Calculated properties

VCr7N8 (space group #156) by SevenNet-0 (machine-learned potential) (remark: doubtful) → lowest optical phonon frequency at Γ (imaginary shown as negative) -48.92 cm⁻¹
1H-CaAlSi, +1.5% biaxial strain in the (0001) plane by PBE+rVV10L → lowest optical phonon frequency at Γ (imaginary shown as negative) 110.9 cm⁻¹
Hf3ZrO8 (space group #25) by MACE-MPA-0+D3(BJ) (machine-learned potential) → lowest optical phonon frequency at Γ (imaginary shown as negative) 66.67 cm⁻¹
Al4P2AsSb (space group #25), -3% biaxial strain in the (010) plane by DFT-LDA → lowest optical phonon frequency at Γ (imaginary shown as negative) 67.68 cm⁻¹